Formula  Case  Method  Remark  Core-level Rh 3d5/2 binding energy (from the Fermi level, calibrated to one measured line) [eV]  Core-level Rh 3d5/2 binding-energy shift (relative to the substrate's own line) [eV]
bare Rh(111)  surface Rh atom (bonded to H and 9 Rh; level with the adsorbate-free surface's top heavy atom; one of 6 alike) beside reacted SiH3(NEt2) (split into C4H10NSi (on Rh) and 3 × H (on Rh)), coverage 1.01 per nm²  PBEsol ΔSCF on r²SCAN+rVV10 geometries  its lab check passed, but had no case like this; other products may be lower  306.82  -0.40